Calculated properties

compound & symmetry & system & theory & result \\
\hline
AgBSe₂ & I4̄2d, tetragonal & Ag vacancy (VAg), at the allowed chemical potentials that minimize its formation energy & r2SCAN with HSE06 band edges & energy of formation for net charge 0 with the electron chemical potential at the VBM 0.51 eV; energy of formation for net charge -1 with the electron chemical potential at the VBM 0.56 eV \\
copper ultraphosphate & P1̄, triclinic & neutral Cu vacancy (VCu), 2i site at (0.26, 0.77, 0.98), Cu-rich conditions & r2SCAN & formation energy of the unrelaxed defect 5.88 eV; Δμ_tot 1 μ_B \\